1. InGaPAs (R3m), (11-20) surface, 8.3 Å film: PBEsol+D3(BJ) (remark: doubtful: it includes the strain energy of another functional's geometry) specific surface energy 0.93 J/m²
2. (111) silicon-I surface, d_slab = 9.4 Å, hydrogen termination: HSE06@PBE conduction band minimum below the vacuum level 3.44 eV
3. In2GaSb3Te9, freestanding sheet: DFT (LDA) (remark: doubtful) conduction band minimum below the vacuum level 4.86 eV
4. Zn3CdGe2Si2O12 (P1): DFT-PBEsol CBM effective mass 0.26 m₀